{"formula": "tetragonal ordered InAs0.5Sb0.5", "sg": "I-42d, #122", "xc": "PET-OMAD-S (machine-learned potential)", "bulk modulus [GPa]": 47}
{"formula": "cubic Cd4Lu3Ni16Y", "sg": "P-43m, #215", "xc": "MACE-MPA-0 (machine-learned potential)", "bulk modulus [GPa]": 130}